Calculated properties

formula  symmetry  theory  number of 3d electrons per manganese atom in filled states  manganese 3d band centre (filled states only, Fermi level at zero) [eV]  number of 3p electrons per sulfur atom in filled states  sulfur 3p band centre (filled states only, Fermi level at zero) [eV]  number of 6p electrons per astatine atom in filled states  astatine 6p band centre (filled states only, Fermi level at zero) [eV]
MnSAt  Pmmn  r²SCAN+rVV10  5.3  -3.39  4.8  -3.55  5.2  -2.21